Simulation summary

When Fe1 Mg1 Ni1 Se4 Sn1 (P4mm, no. 99) is calculated with r²SCAN+rVV10, the crystallographic density D$_{x}$ is 5.54 g/cm³, the E$_{compound}$ − E$_{competing}$ phases is 330 meV/atom, the cohesive energy is 3.58 eV/atom and the N(E$_{F}$) is 0.31 per eV per atom.
We ran r2SCAN meta-GGA on K1 S4 Ta1 (P3$_{1}$, no. 144) and found that its crystallographic density D$_{x}$ is 2.62 g/cm³, its E$_{compound}$ − E$_{competing}$ phases is 56 meV/atom and its cohesive energy is 4.48 eV/atom.
When Bi1 Co1 Ge1 O5 (P2$_{1}$2$_{1}$2$_{1}$, no. 19) is calculated with r²SCAN+U+rVV10, the crystallographic density D$_{x}$ is 7.95 g/cm³ and the E$_{compound}$ − E$_{competing}$ phases is 27 meV/atom.
When B1 Mn1 Nb1 (P$\bar{6}$2m, no. 189) is calculated with r2SCAN meta-GGA, the crystallographic density D$_{x}$ is 7.97 g/cm³, the E$_{compound}$ − E$_{competing}$ phases is 69 meV/atom, the cohesive energy is 5.78 eV/atom and the N(E$_{F}$) is 0.40 per eV per atom.
When O7 Sc1 V1 W1 (C2/m, no. 12) is calculated with r²SCAN+rVV10, the crystallographic density D$_{x}$ is 4.89 g/cm³, the E$_{compound}$ − E$_{competing}$ phases is 54 meV/atom and the cohesive energy is 6.54 eV/atom.
We ran r²SCAN+U on Hf1 Mo1 O4 (P2$_{1}$/c, no. 14) and found that its crystallographic density D$_{x}$ is 7.85 g/cm³, its E$_{compound}$ − E$_{competing}$ phases is 29 meV/atom and its N(E$_{F}$) is 0.05 per eV per atom.
We ran r²SCAN+rVV10 on Ag1 In1 Se2 (R$\bar{3}$m, no. 166) and found that its crystallographic density D$_{x}$ is 7.13 g/cm³, its E$_{compound}$ − E$_{competing}$ phases is 23 meV/atom and its cohesive energy is 3.28 eV/atom. Measurements on Ag1 In1 Se2 (I-42d) find a cohesive energy of 3.122 eV per atom (heat of atomization). Measurements on Ag1 In1 Se2 (chalcopyrite, I-42d) find a density of 5.81 g/cm³ (X-ray).
We ran r²SCAN+U on Na2Ni2(SO4)3 (C2/c) and found that its crystallographic density D$_{x}$ is 3.20 g/cm³ and its E$_{compound}$ − E$_{competing}$ phases is 20 meV/atom.
When Al2 Mo1 Ti5 (Amm2, no. 38) is calculated with r2SCAN meta-GGA, the crystallographic density D$_{x}$ is 4.96 g/cm³, the cohesive energy is 4.84 eV/atom and the N(E$_{F}$) is 0.74 per eV per atom.
When Ba1 Pt1 Te3 Zn1 (P2$_{1}$/m, no. 11) is calculated with r2SCAN meta-GGA, the crystallographic density D$_{x}$ is 7.41 g/cm³, the E$_{compound}$ − E$_{competing}$ phases is 261 meV/atom and the cohesive energy is 3.45 eV/atom.
When Bi2 Ca1 O6 Si1 (P2$_{1}$/c, no. 14) is calculated with r2SCAN meta-GGA, the crystallographic density D$_{x}$ is 6.67 g/cm³ and the cohesive energy is 5.11 eV/atom.
When B3O3N (Cm) is calculated with r2SCAN meta-GGA, the crystallographic density D$_{x}$ is 2.12 g/cm³, the E$_{compound}$ − E$_{competing}$ phases is 61 meV/atom and the cohesive energy is 6.70 eV/atom.
We ran r2SCAN meta-GGA on La4 O5 (R$\bar{3}$m, no. 166) and found that its crystallographic density D$_{x}$ is 6.27 g/cm³, its E$_{compound}$ − E$_{competing}$ phases is 16 meV/atom, its cohesive energy is 6.72 eV/atom and its N(E$_{F}$) is 0.11 per eV per atom.
When As2 Ca3 S10 Si2 (P2$_{1}$2$_{1}$2$_{1}$, no. 19) (spin polarization neglected) is calculated with r2SCAN meta-GGA, the crystallographic density D$_{x}$ is 2.51 g/cm³ and the cohesive energy is 4.16 eV/atom.
We ran r²SCAN+rVV10 on Au1 Cs1 Pb2 Rb2 Sn2 (Pmmn, no. 59) and found that its crystallographic density D$_{x}$ is 6.00 g/cm³, its E$_{compound}$ − E$_{competing}$ phases is -4 meV/atom and its cohesive energy is 2.80 eV/atom.
We ran r2SCAN meta-GGA on K1 O2 Ti1 (R$\bar{3}$m, no. 166) and found that its crystallographic density D$_{x}$ is 3.93 g/cm³, its E$_{compound}$ − E$_{competing}$ phases is 103 meV/atom, its cohesive energy is 5.39 eV/atom and its N(E$_{F}$) is 0.22 per eV per atom.
When Ca3 N6 Ti2 V1 (P2$_{1}$/m, no. 11) (spin polarization neglected) is calculated with r2SCAN meta-GGA, the crystallographic density D$_{x}$ is 3.72 g/cm³, the cohesive energy is 5.61 eV/atom and the N(E$_{F}$) is 0.152 per eV per atom.
When Cu2 Ga2 O5 (P4/mmm, no. 123) is calculated with r2SCAN meta-GGA, the crystallographic density D$_{x}$ is 4.88 g/cm³, the E$_{compound}$ − E$_{competing}$ phases is 198 meV/atom and the cohesive energy is 4.38 eV/atom.
When Mn1 Na4 O4 (P$\bar{4}$2$_{1}$c, no. 114) is calculated with r²SCAN+U, the crystallographic density D$_{x}$ is 2.98 g/cm³ and the E$_{compound}$ − E$_{competing}$ phases is 103 meV/atom.
We ran r2SCAN meta-GGA on C1 Cr1 Mn1 Ti1 (P4/nmm, no. 129) and found that its crystallographic density D$_{x}$ is 5.76 g/cm³, its E$_{compound}$ − E$_{competing}$ phases is 25 meV/atom, its cohesive energy is 5.22 eV/atom and its N(E$_{F}$) is 0.52 per eV per atom.
When Ta3Te5 (P21/m) is calculated with r²SCAN+rVV10, the crystallographic density D$_{x}$ is 9.55 g/cm³, the E$_{compound}$ − E$_{competing}$ phases is 64 meV/atom, the cohesive energy is 5.05 eV/atom and the N(E$_{F}$) is 0.40 per eV per atom.
When Al2 La1 Si2 (I4/mmm, no. 139) is calculated with r2SCAN meta-GGA, the crystallographic density D$_{x}$ is 4.30 g/cm³, the cohesive energy is 4.50 eV/atom and the N(E$_{F}$) is 0.481 per eV per atom.
We ran r²SCAN+rVV10 on AgSe2 (Pnnm) (no spin) and found that its crystallographic density D$_{x}$ is 6.38 g/cm³, its cohesive energy is 2.94 eV/atom and its N(E$_{F}$) is 0.434 per eV per atom.
When Cu1 Ga3 O6 (P$\bar{3}$1m, no. 162) is calculated with r2SCAN meta-GGA, the crystallographic density D$_{x}$ is 5.98 g/cm³, the E$_{compound}$ − E$_{competing}$ phases is 232 meV/atom and the cohesive energy is 4.44 eV/atom.
When Au1 O1 Sb1 (P$\bar{1}$, no. 2) is calculated with r²SCAN+rVV10, the crystallographic density D$_{x}$ is 9.93 g/cm³, the E$_{compound}$ − E$_{competing}$ phases is 68 meV/atom, the cohesive energy is 3.90 eV/atom and the N(E$_{F}$) is 0.16 per eV per atom.
We ran r²SCAN+rVV10 on Al2 Mo1 Te4 (P2$_{1}$/m, no. 11) and found that its crystallographic density D$_{x}$ is 4.77 g/cm³, its E$_{compound}$ − E$_{competing}$ phases is 54 meV/atom, its cohesive energy is 3.76 eV/atom and its N(E$_{F}$) is 0.21 per eV per atom.
We ran r2SCAN meta-GGA on B1 W4 Y1 (I$\bar{4}$m2, no. 119) and found that its crystallographic density D$_{x}$ is 14.14 g/cm³, its E$_{compound}$ − E$_{competing}$ phases is 105 meV/atom, its cohesive energy is 7.09 eV/atom and its N(E$_{F}$) is 0.52 per eV per atom.
When Mg3B2N4 (P21/m) is calculated with r2SCAN meta-GGA, the crystallographic density D$_{x}$ is 2.24 g/cm³, the E$_{compound}$ − E$_{competing}$ phases is 60 meV/atom and the cohesive energy is 5.14 eV/atom.
When Au1 P5 Sb4 (P1, no. 1) is calculated with r²SCAN+rVV10, the crystallographic density D$_{x}$ is 5.63 g/cm³, the E$_{compound}$ − E$_{competing}$ phases is 47 meV/atom, the cohesive energy is 3.26 eV/atom and the N(E$_{F}$) is 0.07 per eV per atom.
When P4 Sn3 Zn3 (P$\bar{4}$2$_{1}$m, no. 113) is calculated with r²SCAN+rVV10, the crystallographic density D$_{x}$ is 4.86 g/cm³, the E$_{compound}$ − E$_{competing}$ phases is 39 meV/atom, the cohesive energy is 3.15 eV/atom and the N(E$_{F}$) is 0.01 per eV per atom.
We ran r2SCAN meta-GGA on HfAl3Si (Immm) and found that its crystallographic density D$_{x}$ is 5.68 g/cm³, its E$_{compound}$ − E$_{competing}$ phases is 70 meV/atom, its cohesive energy is 4.64 eV/atom and its N(E$_{F}$) is 0.34 per eV per atom.
We ran r2SCAN meta-GGA on F6 K1 Mn1 (R$\bar{3}$, no. 148) and found that its crystallographic density D$_{x}$ is 3.19 g/cm³, its E$_{compound}$ − E$_{competing}$ phases is 11 meV/atom and its cohesive energy is 3.69 eV/atom.